- MgZn3O4 [P3m1], (11-20) surface, 6.5 Å film: PBEsol mean distance to the nearest neighbour 1.905 Å, distance between the film's outermost nuclei 4.950 Å, shortest distance between two atoms 1.857 Å
- orthorhombic PbHfO3 (lead hafnium oxide) [Pnma], (001) facet, 8.7 Å thick: PBEsol mean distance to the nearest neighbour 2.101 Å, distance between the film's outermost nuclei 7.674 Å, shortest distance between two atoms 1.943 Å
- orthorhombic Fe2CoNi intermetallic [Pmmm], (110) facet, 8.1 Å thick: PBEsol mean distance to the nearest neighbour 2.435 Å, distance between the film's outermost nuclei 6.053 Å, shortest distance between two atoms 2.426 Å
- hexagonal La2O2S [P-3m1], (11-20) surface, 6.0 Å film: PBEsol mean distance to the nearest neighbour 2.421 Å, distance between the film's outermost nuclei 4.127 Å, shortest distance between two atoms 2.257 Å
- YIr2Si2 [I4/mmm], (100) surface, 12.0 Å film: LDA mean distance to the nearest neighbour 2.478 Å, distance between the film's outermost nuclei 10.41 Å, shortest distance between two atoms 2.314 Å
- rhombohedral BiSbSe2Te [R3m], nanosheet, 1L nanosheet: r2SCAN+D3(BJ) mean distance to the nearest neighbour 2.929 Å, height between the outermost atoms 7.029 Å, lattice constant a 4.158 Å
- Ga4PAs3 [R3m], (11-20) surface, 4.0 Å film: PBE mean distance to the nearest neighbour 2.389 Å, distance between the film's outermost nuclei 2.594 Å, shortest distance between two atoms 2.312 Å
- trigonal MoSTe [P-3m1], nanosheet, 1L nanosheet: PBE+D3(BJ) mean distance to the nearest neighbour 2.519 Å, height between the outermost atoms 3.391 Å, lattice constant a 3.325 Å
- tetragonal TaP (tantalum phosphide) [I4_1md], (110) facet, 7.1 Å thick: r2SCAN mean distance to the nearest neighbour 2.454 Å, distance between the film's outermost nuclei 6.161 Å, shortest distance between two atoms 2.362 Å
- monoclinic Sn2BiSb3Te8 [Pm], nanosheet, 2-layer stack: rev-vdW-DF2 mean distance to the nearest neighbour 3.071 Å, height between the outermost atoms 25.09 Å, mean spacing of the layers 13.91 Å
- NiAl intermetallic, (001) surface slab, slab thickness of about 10 Å, indexed in the ordered cell, Al atoms nearest the surface replaced with Sn: PBE mean distance to the nearest neighbour 2.487 Å, height between the outermost atoms 9.223 Å, distance from a replaced site to the nearest atom of the rest of the film 2.674 Å
- orthorhombic PtGe2 (platinum germanide) [Pnnm], (010) facet, 9.3 Å thick: PBEsol mean distance to the nearest neighbour 2.476 Å, distance between the film's outermost nuclei 7.760 Å, shortest distance between two atoms 2.439 Å
- tetragonal TiAu2 intermetallic [I4/mmm], (110) facet, 4.8 Å thick: PBEsol mean distance to the nearest neighbour 2.703 Å, distance between the film's outermost nuclei 2.531 Å, shortest distance between two atoms 2.703 Å
- Sn2Ge2Se3S5, nanosheet: PBEsol mean distance to the nearest neighbour 2.483 Å, height between the outermost atoms 3.126 Å, lattice constant a 7.172 Å, lattice constant b 12.43 Å, mean distance from Se to its 3 nearest neighbours 2.596 Å, mean distance from S to its 3 nearest neighbours 2.509 Å
- MgO (magnesium oxide), (110) surface slab, thickness ≈ 12 Å, Co substituted for the outermost Mg: PBEsol mean distance to the nearest neighbour 2.056 Å, height between the outermost atoms 10.31 Å, distance from a replaced site to the nearest atom of the rest of the film 2.029 Å
- TaNbC2 (tantalum niobium carbide), (110) surface slab, film thickness ~11 Å, {100}-oriented with respect to the parent cubic axes, W in place of the outermost Nb: PBEsol mean distance to the nearest neighbour 2.148 Å, height between the outermost atoms 9.035 Å, distance from a replaced site to the nearest atom of the rest of the film 2.025 Å
- orthorhombic Sc3In2N5 (scandium indium nitride) [Immm], (010) facet, 9.1 Å thick: PBEsol mean distance to the nearest neighbour 2.227 Å, distance between the film's outermost nuclei 6.879 Å, shortest distance between two atoms 2.166 Å
- NiCu [P-6m2], (11-20) surface, 8.6 Å film: PBEsol mean distance to the nearest neighbour 2.396 Å, distance between the film's outermost nuclei 7.372 Å, shortest distance between two atoms 2.340 Å
- orthorhombic Sb2Se3 [Pnma], nanosheet, 1L nanosheet: PBE+D3(BJ) mean distance to the nearest neighbour 2.719 Å, height between the outermost atoms 6.298 Å, lattice constant a 3.992 Å, lattice constant b 9.645 Å
- monoclinic HfZrO4 (hafnium zirconium oxide) [P2_1], (100) facet, 10.1 Å thick: PBEsol mean distance to the nearest neighbour 2.053 Å, distance between the film's outermost nuclei 9.268 Å, shortest distance between two atoms 1.953 Å
- monoclinic W2MoS3Se3 [Cm], nanosheet, 1L nanosheet: PBE+D3(BJ) mean distance to the nearest neighbour 2.446 Å, height between the outermost atoms 3.445 Å, lattice constant a 3.221 Å, lattice constant b 16.71 Å
- GaAl3O6 [R-3], (11-20) surface, 9.8 Å film: r2SCAN mean distance to the nearest neighbour 1.799 Å, distance between the film's outermost nuclei 9.392 Å, shortest distance between two atoms 1.690 Å
- PdTa2S3Te3, nanosheet: PBE mean distance to the nearest neighbour 2.526 Å, height between the outermost atoms 4.143 Å, lattice constant a 3.391 Å, lattice constant b 19.08 Å, mean distance from Te to its 3 nearest neighbours 2.819 Å
- orthorhombic AuCuSn2 intermetallic [Pnnm], (001) facet, 8.6 Å thick: PBEsol mean distance to the nearest neighbour 2.663 Å, distance between the film's outermost nuclei 6.542 Å, shortest distance between two atoms 2.614 Å
- orthorhombic Cd3S2Se (010) [Imm2], 12.6 Å thick: r2SCAN mean distance to the nearest neighbour 2.524 Å, distance between the film's outermost nuclei 10.89 Å, shortest distance between two atoms 2.474 Å
- rhombohedral HfTiSi2 (hafnium titanium silicide) [R-3m], (11-20) facet, 7.6 Å thick: PBEsol mean distance to the nearest neighbour 2.545 Å, distance between the film's outermost nuclei 6.206 Å, shortest distance between two atoms 2.339 Å
- trigonal Zn2SSe (11-20) [P3m1], 4.0 Å thick: PBE mean distance to the nearest neighbour 2.314 Å, distance between the film's outermost nuclei 2.513 Å, shortest distance between two atoms 2.260 Å
- ZrTiO4 [P2/c], (001) surface, 5.1 Å film: PBEsol mean distance to the nearest neighbour 1.937 Å, distance between the film's outermost nuclei 3.509 Å, shortest distance between two atoms 1.891 Å
- AuCd intermetallic, (11-20) surface slab, thickness ≈ 8 Å, Tl substituted for the outermost Cd: PBEsol mean distance to the nearest neighbour 2.819 Å, height between the outermost atoms 7.227 Å, distance from a replaced site to the nearest atom of the rest of the film 2.932 Å
- trigonal ZrTe2 (zirconium telluride) [P-3m1], nanosheet, 3-layer stack: PBE+D3(BJ) mean distance to the nearest neighbour 2.890 Å, height between the outermost atoms 16.84 Å, mean spacing of the layers 6.585 Å
- tetragonal SnSi2 (tin silicide) [I4/mmm], (100) facet, 5.0 Å thick: PBEsol mean distance to the nearest neighbour 2.607 Å, distance between the film's outermost nuclei 3.195 Å, shortest distance between two atoms 2.451 Å
- tetragonal Fe2CoMn intermetallic [P4/mmm], (110) facet, 3.9 Å thick: PBEsol mean distance to the nearest neighbour 2.352 Å, distance between the film's outermost nuclei 2.045 Å, shortest distance between two atoms 2.320 Å